At the r²SCAN+rVV10 level, AuCoLa₂C (P4/mmm, #123) (remark: doubtful: the average over energy may be far from the value at the Fermi level itself, and can even change the other way) shows a density of states within about 0.2 eV of the Fermi level of 0.518 states/eV per atom. According to optPBE-vdW, V₂CrTe₄ (C2/m, #12) has a density of states within about 0.2 eV of the Fermi level of 0.675 states/eV per atom, a spin polarisation near the Fermi level of 8.65 % and a largest spin moment on one atom of 2.850 μB. According to PBEsol, Ga₄Zr₃ (Immm, #71) (-1% equibiaxial strain in (001)) has a density of states within about 0.2 eV of the Fermi level of 0.471 states/eV per atom, an energy relative to the unstrained cell of 3.111 meV/atom and a mean in-plane stress, positive in tension of -2.571 GPa. At the HISS level, CuUP₂ (I4/mmm, #139) shows a density of states within about 0.2 eV of the Fermi level of 0.200 states/eV per atom, a spin polarisation near the Fermi level of 31.41 % and a largest spin moment on one atom of 1.832 μB. At the PBEsol level, Cu3Ni3C2 (R32) shows a density of states within about 0.2 eV of the Fermi level of 0.416 states/eV per atom. According to r²SCAN+rVV10, Os₂Y₂CGe₂ (C2/m, #12) has a density of states within about 0.2 eV of the Fermi level of 0.337 states/eV per atom. According to OFR2, RuPbSrBaO₆ (F4̄3m, #216) (remark: not the ground state) has a density of states within about 0.2 eV of the Fermi level of 0.171 states/eV per atom, a spin polarisation near the Fermi level of -34.11 % and a largest spin moment on one atom of 2.039 μB. At the PBEsol level, NiPdGe₂ (P4mm, #99) (lattice fixed to that of PdNiSi₂) shows a density of states within about 0.2 eV of the Fermi level of 0.281 states/eV per atom and a mean Fermi velocity of 6.699 10⁵ m/s.